Na2SnS3 (space group Cc) was studied in DFT-PBEsol, where its density equals 2.98 g/cm^3. When Na2SnS3 (α (low-temperature), monoclinic, C2/c) is measured, the density is 3.43 g/cm³ (calculated from X-ray cell).
Within DFT-r2SCAN, BaWO4 (space group P6222) is found to have a density of 4.63 g/cm^3, a formation energy with respect to competing phases of 72 meV/atom and a cohesive energy of the solid of 6.36 eV per atom. Experimentally, BaWO4 (tetragonal, I41/a) has a density of 6.4 g/cm³.
Within DFT-r2SCAN, CeIrSi2 (space group Cmcm) is found to have a density of 8.70 g/cm^3, a formation energy with respect to competing phases of 6 meV/atom, a cohesive energy of the solid of 6.11 eV per atom and a DOS(E_F) of 0.93 per eV per atom.
Within r2SCAN+rVV10, CsAlI4 (space group I4_1/a) is found to have a density of 3.93 g/cm^3, a formation energy with respect to competing phases of 46 meV/atom and a cohesive energy of the solid of 2.86 eV per atom.
NpNiB4 (space group Pbam) was studied in DFT-PBEsol, where its density equals 10.13 g/cm^3 and its DOS(E_F) equals 0.71 per eV per atom.
MnSc2Se4 (space group Fd-3m) was studied in DFT-r2SCAN, where its density equals 4.45 g/cm^3, its formation energy with respect to competing phases equals -4 meV/atom and its cohesive energy of the solid equals 4.74 eV per atom.
Within DFT-r2SCAN, LaMnRuO6 (space group P4/nmm) is found to have a density of 5.89 g/cm^3, a formation energy with respect to competing phases of 120 meV/atom and a cohesive energy of the solid of 5.49 eV per atom.
SrCrO2 (space group Amm2) was studied in r2SCAN+U, where its density equals 5.08 g/cm^3.
Within DFT-r2SCAN, CsScHfO4 (space group P2_1/m) is found to have a density of 5.57 g/cm^3, a formation energy with respect to competing phases of -4 meV/atom and a cohesive energy of the solid of 6.56 eV per atom.
Within DFT-r2SCAN, V5AlB2 (space group I4/mcm) is found to have a density of 5.45 g/cm^3, a cohesive energy of the solid of 5.41 eV per atom and a DOS(E_F) of 0.47 per eV per atom.
Au2TcCl6 (space group P-1) was studied in r2SCAN+rVV10, where its density equals 5.43 g/cm^3, its formation energy with respect to competing phases equals 61 meV/atom and its cohesive energy of the solid equals 3.12 eV per atom.
Cs2PbBiAs (space group C2/m) was studied in DFT-r2SCAN, where its density equals 5.36 g/cm^3 and its cohesive energy of the solid equals 2.28 eV per atom.
GdY3S6 (space group R3) was studied in DFT-PBE, where its density equals 3.98 g/cm^3, its formation energy with respect to competing phases equals 26 meV/atom and its cohesive energy of the solid equals 5.55 eV per atom.
Within DFT-PBE, CrB-type MnB is found to have a density of 6.57 g/cm^3, a formation energy with respect to competing phases of 6 meV/atom, a cohesive energy of the solid of 5.56 eV per atom and a DOS(E_F) of 0.49 per eV per atom. As measured, MnB (orthorhombic, Pnma) has a density of 6.45 g/cm³.
Within DFT-r2SCAN, Ta2Os2Ga (space group R-3m) is found to have a density of 17.44 g/cm^3, a cohesive energy of the solid of 7.33 eV per atom and a DOS(E_F) of 0.29 per eV per atom.
Within r2SCAN+rVV10, Y4NiMn3O12 (space group P-1) is found to have a density of 5.87 g/cm^3, a formation energy with respect to competing phases of 4 meV/atom, a cohesive energy of the solid of 6.35 eV per atom and a DOS(E_F) of 0.03 per eV per atom.